With r2SCAN+rVV10 with HSE06 band edges, we obtain for interstitial Ni in wurtzite CdSe (P63mc) (with the pure elements as reservoirs) (remark: a lower state may be missing; not checked against measurements) an energy of defect formation with the Fermi level at the gap centre of 1.24 eV and an energetically most favorable charge state, Fermi level halfway between VBM and CBM of 1 e.

Calculations on an M-phase (P21/c) HfO₂ (001) film with 6 layers of metal ions and vacuum on both sides (2×1 cell, bare, doped with 1 La for Hf and 1 interstitial H per 53 Å² cell, dopants in the second cation layer) with r2SCAN+rVV10 (remark: not checked against measurements; includes a lasting rearrangement of the host; includes a move of the H to the surface) yield an E_sol vs. La₂O₃ (hexagonal, consumed), H₂O (consumed) and HfO₂ (monoclinic, released) of 0.254 eV per La and a change in vacuum-level offset upon doping (face nearer the dopants minus far face) of -0.22 eV.

With scalar-relativistic LDA, we obtain for a pair of neutral Pd and Bi atoms in vacuum (spin-polarized (unrestricted), lowest state found) (remark: unlike r2SCAN's) a net number of unpaired spins at a separation of 0.6 Å of 3, a net number of unpaired spins at a separation of 1.6 Å of 1 and a net number of unpaired spins at a separation of 2.4 Å of 1.

With ωB97M-V//ωB97X-D3(BJ), we obtain for the gas-phase dissociative ionization e⁻ + ZnHI → ZnI + H⁺ + 2 e⁻ (remark: not checked against measurements) a thermochemical onset at 0 K of 16.73 eV.

With r2SCAN+rVV10, we obtain for the reaction N-Si(SiCl3)Cl2* + H → N-Si(SiCl3)Cl* + HCl (ligand's removal by a hydrogen atom; following N-H* + Si2Cl6 → N-Si(SiCl3)Cl2* + HCl; the grafted Si is bonded to one NH of the surface; SiCl3 = trichlorosilyl) on beta-Si₃N₄ (0001) surface, 6.0 NH₂/nm² + 6.0 NH/nm² (1.50 nm² simulation cell) a d(H–Cl) at the TS (bond formed) of 1.51 Å, a d(Si–Cl) at the TS (bond cleaved) of 2.37 Å and a lower bound on ν_imag at the transition state of 343 cm⁻¹.

With LC-ωPBE-D3(BJ)/SMD//B3LYP-D4, we obtain for the aqueous cleavage of the Si-O bond of Si(OH)3-OAl(OH)3⁻ (a cluster model of a silicate of Al) by HF (1 M etchant, 3 more waters treated explicitly, associative channel) (remark: this method missed its lab check; includes the metal's uptake of water; the metal may hold too few waters; forms with a further bridge, which can be much lower, were left out) a G_rel of the product complex (25 °C, reference: infinitely separated reactants) of 8.2 kJ/mol.

With LAK + Boltzmann transport, we obtain for RhSi(010) in the MnP structure with 7.8 × 10^14 O atoms/cm², deposited at random and then annealed (averaged over 2 configurations, surface cell area 142 Å²) (remark: the same calculation in r2SCAN missed its lab check on pure metals) a non-specularity 1 − p of electron scattering (0 if specular) of 0.935, a one surface's contribution to (ρ − ρ0)d in a thick film, averaged over all current directions of 189.65 μΩ cm nm, a (ρ − ρ_bulk)·d per surface of a thick film, current parallel to [100] of 330.13 μΩ cm nm and a (ρ − ρ_bulk)·d per surface of a thick film, current parallel to [001] of 49.68 μΩ cm nm.

With r2SCAN, we obtain for an In atom (bonded to 5 O at 2.02 to 2.57 Å) in amorphous InGaZnO4 of low density (5.24 g/cm³) (defect-free, quenched sample 1) (remark: such values missed their lab check, which had only other elements; a learned potential made the glass) a C_Q (e²qQ/h) of ¹¹⁵In of 263 MHz and an electric field gradient asymmetry parameter of 0.70.

Calculations on CH₃CHCH₂(ad) → CH₃CHCH(ad) + H(ad) on β-Mo₂N(001) (Mo/N-terminated) with optB88-vdW//rev-vdW-DF2 (remark: not checked against measurements) yield a ΔE_rxn (species adsorbed separately) of -0.05 eV.

Calculations on the reaction Ru(C2H5)Cp(CO)2* → Ru(CH3CH)Cp(CO)2* + H* on Ru(0001) precovered with 3.8 NH per nm² (1.59 nm² cell) with harmonic transition-state theory on r2SCAN+rVV10//rev-vdW-DF2 (remark: the same calculation in rev-vdW-DF2 missed its lab check on clean surfaces' barriers; may be too fast, as any rise to the separated fragments isn't counted) yield a decadic logarithm of the forward rate coefficient in s⁻¹ at 200 °C of 8.4, a decadic logarithm of the forward rate coefficient in s⁻¹ at 300 °C of 9.3, a decadic logarithm of the forward rate coefficient in s⁻¹ at 400 °C of 9.9 and a log10 of the unblocked reaction probability per gas-surface encounter at 300 °C (no blocking by the layer) of 0.0.

With DD-PBE0, we obtain for interstitial H in amorphous In-Ga-Zn-O with an In:Ga:Zn atomic ratio of 5:1:6 (simulation cell of 162 atoms, sample ID 2) (remark: a learned potential made the glass; not checked against measurements) an Ec − E(+1/-1) between the ground-state sites of the two charge states (q = -1: hydride only) of -0.58 eV and a (+1/-1) charge transition level below the conduction band minimum, between the most stable site of each charge state of -0.24 eV.

Calculations on a pair of neutral Ag and La atoms in vacuum (lowest-energy state found, with respect to the isolated atoms) with scalar-relativistic MP2 (remark: not checked against measurements; less sure, as one determinant describes the pair poorly) yield a pair potential V(r) at r = 1.5 Å of 29.89 eV, a pair potential V(r) at r = 1.6 Å of 19.27 eV and a pair potential V(r) at r = 1.8 Å of 7.782 eV.